DFT results

Calculations on an O atom (bonded to 3 In and 1 Ga; 2.64 Å from the defect) at interstitial H (charge -1; as H on metal; nearest metals Ga at 1.6 Å, Ga at 2.9 Å, In at 2.9 Å, In at 3.0 Å and Ga at 3.2 Å) in a-In-Ga-O (cation ratio In:Ga = 3:1) with r2SCAN (remark: not checked against measurements; a learned potential made the glass; usually not the lowest form at this charge; without the cell's charged background, about 0.2 eV higher per unit of positive charge; with the core hole its sign may differ) yield an initial-state O 1s core-level shift (CLS) from the mean O binding energy in the defect-free film of -0.18 eV and an O 1s binding energy shift in the initial-state approximation, relative to the same atom without the defect of -0.21 eV.

With r2SCAN, we obtain for an O atom (bonded to 2 In and 2 Ga; 2.80 Å from the defect) at interstitial H (charge -1; as a hydroxyl; nearest metals Ga at 2.5 Å, Ga at 2.6 Å, Ga at 2.6 Å, In at 2.8 Å and In at 2.8 Å) in a-InGaZnO (In:Ga:Zn = 3:2:1) (remark: not checked against measurements; a learned potential made the glass; it may ionize in a larger cell; metals trap two of the electrons, and in HSE06 such forms are almost never as stable as charge +1; includes a lasting rearrangement of the glass; without the cell's charged background, about 0.2 eV higher per unit of positive charge; with the core hole its sign may differ) an initial-state O 1s core-level shift (CLS) from the mean O binding energy in the defect-free film of 0.58 eV and an O 1s binding energy shift in the initial-state approximation, relative to the same atom without the defect of 0.20 eV.

Calculations on an O atom (bonded to 4 In; 3.10 Å from the defect) at interstitial H (charge +1; as a hydroxyl; nearest metals Zn at 2.3 Å, In at 2.6 Å, In at 2.7 Å, In at 2.8 Å and In at 3.0 Å) in a-In-Zn-O (cation ratio In:Zn = 2:1) with r2SCAN (remark: not checked against measurements; a learned potential made the glass; without the cell's charged background, about 0.2 eV higher per unit of positive charge; with the core hole its sign may differ) yield an initial-state O 1s core-level shift (CLS) from the mean O binding energy in the defect-free film of 0.07 eV and an O 1s binding energy shift in the initial-state approximation, relative to the same atom without the defect of 0.16 eV.

With r2SCAN, we obtain for an O atom (bonded to 2 In and 1 Ga; 2.33 Å from the defect) at interstitial H (charge +1; as a hydroxyl; nearest metals Zn at 2.6 Å, Ga at 2.8 Å, In at 2.8 Å, In at 2.8 Å and Ga at 2.9 Å) in amorphous In-Ga-Zn oxide (In:Ga:Zn = 2:1:3) (remark: not checked against measurements; a learned potential made the glass; includes a lasting rearrangement of the glass; without the cell's charged background, about 0.2 eV higher per unit of positive charge; with the core hole its sign may differ) an initial-state O 1s core-level shift (CLS) from the mean O binding energy in the defect-free film of -0.81 eV and an O 1s binding energy shift in the initial-state approximation, relative to the same atom without the defect of -0.41 eV.

Calculations on an O atom (bonded to 3 Ga; 2.82 Å from the defect) at an O vacancy (charge 0; the missing O was bonded to 2 Ga and 1 Zn; nearest metals Ga at 1.5 Å, Ga at 1.6 Å, Zn at 2.7 Å, Ga at 3.0 Å and Ga at 3.5 Å) in a-InGaZnO (In:Ga:Zn = 1:4:1) with r2SCAN (remark: not checked against measurements; a learned potential made the glass; with the core hole its sign may differ) yield an initial-state O 1s core-level shift (CLS) from the mean O binding energy in the defect-free film of 0.53 eV and an O 1s binding energy shift in the initial-state approximation, relative to the same atom without the defect of 0.09 eV.

With r2SCAN, we obtain for an O atom (bonded to 4 In; 2.73 Å from the defect) at an O vacancy with one H 2.8 Å away (charge -1; as H on metal; the missing O was bonded to 2 In and 1 Zn; the metals nearest to the vacant site are In at 1.8 Å, Zn at 1.9 Å, In at 2.5 Å, Zn at 2.7 Å and In at 3.6 Å) in a-In-Zn-O (cation ratio In:Zn = 5:1) (remark: not checked against measurements; a learned potential made the glass; it may ionize in a larger cell; metals trap two of the electrons, and in HSE06 such forms are almost never as stable as charge +1; without the cell's charged background, about 0.2 eV higher per unit of positive charge; with the core hole its sign may differ) an initial-state O 1s core-level shift (CLS) from the mean O binding energy in the defect-free film of -0.14 eV and an O 1s binding energy shift in the initial-state approximation, relative to the same atom without the defect of -0.11 eV.

Calculations on an O atom (bonded to 1 In and 3 Zn; 3.66 Å from the defect) at interstitial H (charge +1; as a hydroxyl; nearest metals Zn at 2.2 Å, In at 2.5 Å, In at 2.7 Å, Zn at 2.8 Å and Zn at 2.9 Å) in a-In-Zn-O (cation ratio In:Zn = 1:2) with r2SCAN (remark: not checked against measurements; a learned potential made the glass; without the cell's charged background, about 0.2 eV higher per unit of positive charge; with the core hole its sign may differ) yield an initial-state O 1s core-level shift (CLS) from the mean O binding energy in the defect-free film of 0.36 eV and an O 1s binding energy shift in the initial-state approximation, relative to the same atom without the defect of 0.16 eV.

Calculations on an O atom (bonded to 2 In and 1 Ga; 3.72 Å from the defect) at an O vacancy holding two H (charge 0; as two H on metals; the missing O was bonded to 3 In and 1 Zn; nearest metals In at 2.1 Å, In at 2.1 Å, Zn at 2.3 Å, In at 2.5 Å and Zn at 2.9 Å) in amorphous In-Ga-Zn oxide (In:Ga:Zn = 3:1:1) with r2SCAN (remark: not checked against measurements; a learned potential made the glass; with the core hole its sign may differ) yield an initial-state O 1s core-level shift (CLS) from the mean O binding energy in the defect-free film of -0.39 eV and an O 1s binding energy shift in the initial-state approximation, relative to the same atom without the defect of 0.05 eV.

With r2SCAN, we obtain for an O atom (bonded to 1 Ga and 3 Zn; to 1 Ga and 2 Zn without the defect; 2.87 Å from the defect) at interstitial H (charge +1; as a hydroxyl; nearest metals In at 2.5 Å, Zn at 2.5 Å, Zn at 2.5 Å, Ga at 2.8 Å and Zn at 3.1 Å) in amorphous InGaZnO4 (remark: not checked against measurements; a learned potential made the glass; without the cell's charged background, about 0.2 eV higher per unit of positive charge; with the core hole its sign may differ) an initial-state O 1s core-level shift (CLS) from the mean O binding energy in the defect-free film of 0.61 eV and an O 1s binding energy shift in the initial-state approximation, relative to the same atom without the defect of 0.24 eV.

Calculations on an O atom (bonded to 1 In and 3 Zn; 3.51 Å from the defect) at an O vacancy (charge +2; the missing O was bonded to 4 Zn; nearest metals Zn at 1.9 Å, Zn at 2.1 Å, Zn at 2.4 Å, Zn at 2.9 Å and Zn at 2.9 Å) in a-In-Zn-O (cation ratio In:Zn = 1:3) with r2SCAN (remark: not checked against measurements; a learned potential made the glass; without the cell's charged background, about 0.2 eV higher per unit of positive charge; with the core hole its sign may differ) yield an initial-state O 1s core-level shift (CLS) from the mean O binding energy in the defect-free film of -0.30 eV and an O 1s binding energy shift in the initial-state approximation, relative to the same atom without the defect of 0.03 eV.

Calculations on an O atom (bonded to 2 In and 2 Zn; 3.22 Å from the defect) at an O vacancy with one H 2.6 Å away (charge +1; as H on metal; the missing O was bonded to 1 In and 3 Zn; the metals nearest to the vacant site are Zn at 2.4 Å, Zn at 2.6 Å, Zn at 2.7 Å, In at 2.9 Å and Zn at 3.1 Å) in a-In-Zn-O (cation ratio In:Zn = 1:5) with r2SCAN (remark: not checked against measurements; a learned potential made the glass; includes a lasting rearrangement of the glass; without the cell's charged background, about 0.2 eV higher per unit of positive charge; with the core hole its sign may differ) yield an initial-state O 1s core-level shift (CLS) from the mean O binding energy in the defect-free film of 0.20 eV and an O 1s binding energy shift in the initial-state approximation, relative to the same atom without the defect of 0.16 eV.

Calculations on an O atom (bonded to 1 In, 1 Ga and 1 Zn; 2.99 Å from the defect) at an O vacancy holding one H (charge +1; as H on metal; the missing O was bonded to 2 In, 1 Ga and 1 Zn; nearest metals Ga at 2.1 Å, In at 2.2 Å, Zn at 2.3 Å, In at 2.9 Å and Ga at 3.5 Å) in a-InGaZnO (In:Ga:Zn = 2:3:1) with r2SCAN (remark: not checked against measurements; a learned potential made the glass; without the cell's charged background, about 0.2 eV higher per unit of positive charge; with the core hole its sign may differ) yield an initial-state O 1s core-level shift (CLS) from the mean O binding energy in the defect-free film of -0.31 eV and an O 1s binding energy shift in the initial-state approximation, relative to the same atom without the defect of 0.10 eV.

With r2SCAN, we obtain for an O atom (bonded to 2 Ga and 2 Zn; 3.12 Å from the defect) at an O vacancy holding two H (charge 0; as two H on metals; the missing O was bonded to 1 Ga and 2 Zn; nearest metals Ga at 1.8 Å, Zn at 2.0 Å, Zn at 2.1 Å, Zn at 2.8 Å and Zn at 3.7 Å) in a-Ga-Zn-O (cation ratio Ga:Zn = 1:1) (remark: not checked against measurements; a learned potential made the glass; with the core hole its sign may differ) an initial-state O 1s core-level shift (CLS) from the mean O binding energy in the defect-free film of 0.04 eV and an O 1s binding energy shift in the initial-state approximation, relative to the same atom without the defect of 0.17 eV.

With r2SCAN, we obtain for an O atom (bonded to 3 In and 1 Ga; 3.61 Å from the defect) at interstitial H (charge -1; as H on metal; nearest metals Zn at 1.6 Å, Ga at 1.8 Å, Zn at 2.9 Å, Ga at 3.0 Å and Ga at 3.3 Å) in a-InGaZnO (In:Ga:Zn = 1:1:2) (remark: not checked against measurements; a learned potential made the glass; usually not the lowest form at this charge; includes a lasting rearrangement of the glass; without the cell's charged background, about 0.2 eV higher per unit of positive charge; with the core hole its sign may differ) an initial-state O 1s core-level shift (CLS) from the mean O binding energy in the defect-free film of -0.17 eV and an O 1s binding energy shift in the initial-state approximation, relative to the same atom without the defect of -0.43 eV.

Calculations on an O atom (bonded to 4 In; 3.28 Å from the defect) at an O vacancy (charge +2; the missing O was bonded to 4 In; nearest metals In at 2.3 Å, In at 2.5 Å, In at 2.5 Å, In at 2.7 Å and In at 3.7 Å) in amorphous In2O3 with r2SCAN (remark: not checked against measurements; a learned potential made the glass; without the cell's charged background, about 0.2 eV higher per unit of positive charge; with the core hole its sign may differ) yield an initial-state O 1s core-level shift (CLS) from the mean O binding energy in the defect-free film of 0.06 eV and an O 1s binding energy shift in the initial-state approximation, relative to the same atom without the defect of 0.21 eV.

Calculations on an O atom (bonded to 2 In and 1 Ga; 3.89 Å from the defect) at an O vacancy holding one H (charge -1; as H on metal; the missing O was bonded to 2 In and 1 Ga; nearest metals Ga at 1.5 Å, In at 2.0 Å, In at 2.6 Å, In at 3.2 Å and Ga at 3.2 Å) in a-In-Ga-O (cation ratio In:Ga = 2:1) with r2SCAN (remark: not checked against measurements; a learned potential made the glass; it may ionize in a larger cell; metals trap two of the electrons, and in HSE06 such forms are almost never as stable as charge +1; without the cell's charged background, about 0.2 eV higher per unit of positive charge; with the core hole its sign may differ) yield an initial-state O 1s core-level shift (CLS) from the mean O binding energy in the defect-free film of -0.50 eV and an O 1s binding energy shift in the initial-state approximation, relative to the same atom without the defect of 0.04 eV.

With r2SCAN, we obtain for an O atom (bonded to 1 In, 1 Ga and 2 Zn; 3.84 Å from the defect) at interstitial H (charge +1; as a hydroxyl; nearest metals Ga at 2.5 Å, Ga at 2.5 Å, Zn at 2.9 Å, In at 3.0 Å and In at 3.9 Å) in a-InGaZnO (In:Ga:Zn = 1:2:1) (remark: not checked against measurements; a learned potential made the glass; without the cell's charged background, about 0.2 eV higher per unit of positive charge; with the core hole its sign may differ) an initial-state O 1s core-level shift (CLS) from the mean O binding energy in the defect-free film of 0.09 eV and an O 1s binding energy shift in the initial-state approximation, relative to the same atom without the defect of 0.10 eV.

With r2SCAN, we obtain for an O atom (bonded to 1 Ga and 3 Zn; 3.66 Å from the defect) at an O vacancy holding one H (charge +1; as H on metal; the missing O was bonded to 2 Ga and 1 Zn; nearest metals Ga at 1.7 Å, Zn at 2.0 Å, Ga at 2.9 Å, Zn at 3.1 Å and Ga at 3.4 Å) in a-Ga-Zn-O (cation ratio Ga:Zn = 1:5) (remark: not checked against measurements; a learned potential made the glass; without the cell's charged background, about 0.2 eV higher per unit of positive charge; with the core hole its sign may differ) an initial-state O 1s core-level shift (CLS) from the mean O binding energy in the defect-free film of 0.14 eV and an O 1s binding energy shift in the initial-state approximation, relative to the same atom without the defect of 0.05 eV.

Calculations on an O atom (bonded to 1 Ga and 3 Zn; 2.96 Å from the defect) at interstitial H (charge +1; as a hydroxyl; nearest metals Ga at 2.5 Å, Zn at 2.6 Å, In at 3.0 Å, Zn at 3.0 Å and Zn at 3.1 Å) in a-InGaZnO (In:Ga:Zn = 1:3:6) with r2SCAN (remark: not checked against measurements; a learned potential made the glass; without the cell's charged background, about 0.2 eV higher per unit of positive charge; with the core hole its sign may differ) yield an initial-state O 1s core-level shift (CLS) from the mean O binding energy in the defect-free film of 0.92 eV and an O 1s binding energy shift in the initial-state approximation, relative to the same atom without the defect of 0.18 eV.

Calculations on an O atom (bonded to 3 Ga; 1.76 Å from the defect) at interstitial H (charge -1; as a hydroxyl; nearest metals Ga at 2.3 Å, Ga at 2.5 Å, Ga at 2.6 Å, Ga at 2.7 Å and Ga at 2.7 Å) in a-In-Ga-O (cation ratio In:Ga = 1:5) with r2SCAN (remark: not checked against measurements; a learned potential made the glass; metals trap two of the electrons, and in HSE06 such forms are almost never as stable as charge +1; includes a lasting rearrangement of the glass; without the cell's charged background, about 0.2 eV higher per unit of positive charge; with the core hole its sign may differ) yield an initial-state O 1s core-level shift (CLS) from the mean O binding energy in the defect-free film of -0.39 eV and an O 1s binding energy shift in the initial-state approximation, relative to the same atom without the defect of -0.91 eV.

Calculations on an O atom (bonded to 3 Ga; 2.35 Å from the defect) at interstitial H (charge -1; as a hydroxyl; nearest metals Ga at 2.5 Å, Ga at 2.5 Å, Ga at 2.6 Å, Ga at 3.0 Å and Ga at 3.1 Å) in a-Ga-Zn-O (cation ratio Ga:Zn = 2:1) with r2SCAN (remark: not checked against measurements; a learned potential made the glass; metals trap two of the electrons; includes a lasting rearrangement of the glass; without the cell's charged background, about 0.2 eV higher per unit of positive charge; with the core hole its sign may differ) yield an initial-state O 1s core-level shift (CLS) from the mean O binding energy in the defect-free film of 0.18 eV and an O 1s binding energy shift in the initial-state approximation, relative to the same atom without the defect of -0.44 eV.

With r2SCAN, we obtain for an O atom (bonded to 2 In and 1 Ga; 2.73 Å from the defect) at an O vacancy (charge 0; the missing O was bonded to 2 Ga and 1 Zn; nearest metals Ga at 1.5 Å, Ga at 1.5 Å, Zn at 2.0 Å, Ga at 2.9 Å and Zn at 3.5 Å) in a-InGaZnO (In:Ga:Zn = 1:3:2) (remark: not checked against measurements; a learned potential made the glass; with the core hole its sign may differ) an initial-state O 1s core-level shift (CLS) from the mean O binding energy in the defect-free film of -0.54 eV and an O 1s binding energy shift in the initial-state approximation, relative to the same atom without the defect of -0.08 eV.

Calculations on an O atom (bonded to 4 In; 3.84 Å from the defect) at an O vacancy (charge +2; the missing O was bonded to 4 In; nearest metals In at 2.0 Å, In at 2.2 Å, In at 2.3 Å, In at 2.3 Å and Ga at 3.4 Å) in a-InGaZnO (In:Ga:Zn = 10:1:1) with r2SCAN (remark: not checked against measurements; a learned potential made the glass; without the cell's charged background, about 0.2 eV higher per unit of positive charge; with the core hole its sign may differ) yield an initial-state O 1s core-level shift (CLS) from the mean O binding energy in the defect-free film of 0.41 eV and an O 1s binding energy shift in the initial-state approximation, relative to the same atom without the defect of -0.03 eV.

Calculations on an O atom (bonded to 2 In and 2 Zn; 3.09 Å from the defect) at an O vacancy holding one H (charge -1; as H on metal; the missing O was bonded to 1 In and 2 Zn; nearest metals Zn at 1.7 Å, In at 1.9 Å, Zn at 2.0 Å, Zn at 3.1 Å and Zn at 3.4 Å) in amorphous In-Zn oxide (In:Zn = 1:1) with r2SCAN (remark: not checked against measurements; a learned potential made the glass; it may ionize in a larger cell; metals trap two of the electrons, and in HSE06 such forms are almost never as stable as charge +1; without the cell's charged background, about 0.2 eV higher per unit of positive charge; with the core hole its sign may differ) yield an initial-state O 1s core-level shift (CLS) from the mean O binding energy in the defect-free film of 0.21 eV and an O 1s binding energy shift in the initial-state approximation, relative to the same atom without the defect of 0.04 eV.

Calculations on an O atom (bonded to 3 Ga; 3.92 Å from the defect) at interstitial H (charge -1; as H on metal; nearest metals Ga at 1.6 Å, Ga at 2.0 Å, Ga at 3.1 Å, Ga at 3.6 Å and Ga at 3.6 Å) in amorphous form of Ga2O3 with r2SCAN (remark: not checked against measurements; a learned potential made the glass; usually not the lowest form at this charge; without the cell's charged background, about 0.2 eV higher per unit of positive charge; with the core hole its sign may differ) yield an initial-state O 1s core-level shift (CLS) from the mean O binding energy in the defect-free film of -0.18 eV and an O 1s binding energy shift in the initial-state approximation, relative to the same atom without the defect of -0.77 eV.

With r2SCAN, we obtain for an O atom (bonded to 3 In and 1 Ga; 3.28 Å from the defect) at an O vacancy (charge +2; the missing O was bonded to 3 In and 1 Ga; nearest metals In at 2.4 Å, In at 2.4 Å, Ga at 2.5 Å, In at 2.6 Å and Ga at 3.1 Å) in a-In-Ga-O (cation ratio In:Ga = 1:1) (remark: not checked against measurements; a learned potential made the glass; includes a lasting rearrangement of the glass; without the cell's charged background, about 0.2 eV higher per unit of positive charge; with the core hole its sign may differ) an initial-state O 1s core-level shift (CLS) from the mean O binding energy in the defect-free film of 0.23 eV and an O 1s binding energy shift in the initial-state approximation, relative to the same atom without the defect of -0.02 eV.

With r2SCAN, we obtain for an O atom (bonded to 1 In, 1 Ga and 1 Zn; to 2 In, 1 Ga and 1 Zn without the defect; 2.87 Å from the defect) at an O vacancy holding one H (charge +1; as H on metal; the missing O was bonded to 2 In and 2 Zn; nearest metals In at 1.8 Å, In at 2.1 Å, Zn at 2.4 Å, Zn at 2.7 Å and Zn at 2.9 Å) in a-InGaZnO (In:Ga:Zn = 5:1:6) (remark: not checked against measurements; a learned potential made the glass; includes a lasting rearrangement of the glass; without the cell's charged background, about 0.2 eV higher per unit of positive charge; with the core hole its sign may differ) an initial-state O 1s core-level shift (CLS) from the mean O binding energy in the defect-free film of -0.07 eV and an O 1s binding energy shift in the initial-state approximation, relative to the same atom without the defect of -0.19 eV.

Calculations on an O atom (bonded to 1 In and 2 Ga; to 2 In and 2 Ga without the defect; 1.73 Å from the defect) at interstitial H (charge +1; as a hydroxyl; nearest metals In at 2.4 Å, In at 2.6 Å, In at 2.7 Å, Ga at 2.8 Å and Ga at 2.8 Å) in a-InGaZnO (In:Ga:Zn = 4:1:1) with r2SCAN (remark: not checked against measurements; a learned potential made the glass; includes a lasting rearrangement of the glass; without the cell's charged background, about 0.2 eV higher per unit of positive charge; with the core hole its sign may differ) yield an initial-state O 1s core-level shift (CLS) from the mean O binding energy in the defect-free film of 0.35 eV and an O 1s binding energy shift in the initial-state approximation, relative to the same atom without the defect of -0.22 eV.

Calculations on an O atom (bonded to 2 Ga and 1 Zn; 3.32 Å from the defect) at an O vacancy (charge +2; the missing O was bonded to 3 Ga and 1 Zn; nearest metals Ga at 1.9 Å, Ga at 2.3 Å, Zn at 2.5 Å, Ga at 2.8 Å and Ga at 3.0 Å) in a-Ga-Zn-O (cation ratio Ga:Zn = 5:1) with r2SCAN (remark: not checked against measurements; a learned potential made the glass; includes a lasting rearrangement of the glass; without the cell's charged background, about 0.2 eV higher per unit of positive charge; with the core hole its sign may differ) yield an initial-state O 1s core-level shift (CLS) from the mean O binding energy in the defect-free film of 0.20 eV and an O 1s binding energy shift in the initial-state approximation, relative to the same atom without the defect of 0.06 eV.